Computed values

Calculations on AgSr2Br5 in C2/c with PET-OMat-S (machine-learned potential) yield a V/N of 31.0 Å³ per atom.
Calculations on V7Cr in P-4m2 with HISS yield a calculated Eg of 0.00 eV.